Computed values

At the DD-PBE0 on HSE06 geometries level, the fluorine–yttrium complex (F_O–Y_Zr) in ordered Hf0.5Zr0.5O2 (No. 7) (polar orthorhombic phase, Hf and Zr in alternate (001) planes, charge -1, spin 1/2, on the O site with 1 Hf and 2 Zr at a mean 2.11 Å, about C1 symmetry, nucleus: Zr with 7 O at 2.07 to 2.22 Å, 3.33 Å from the atom with the most spin) (remark: hardly checked against measurements for such a metal; this charge is never the stable one; much of the isotropic part may be the PAW potential's error; the isotropic part is numerically unsure by about 3 MHz; the orbital term is left out, and may be large; the isotropic part lacks core polarization) shows an isotropic component of the ⁹¹Zr hyperfine tensor of 20.2 MHz.
According to PBEsol on HSE06 geometries, the yttrium–vacancy complex (Y_Zr–V_O) in m-zirconium dioxide (charge 0, spin 1/2, on the O site with 3 Zr at a mean 2.09 Å, about C1 symmetry, nucleus: Zr with 6 O at 2.04 to 2.26 Å, with the most spin) (remark: hardly checked against measurements for such a metal; much of the isotropic part may be the PAW potential's error; the isotropic part is numerically unsure by about 3 MHz; the orbital term is left out, and may be large; the isotropic part lacks core polarization) has an isotropic component of the ⁹¹Zr hyperfine tensor of -85.5 MHz.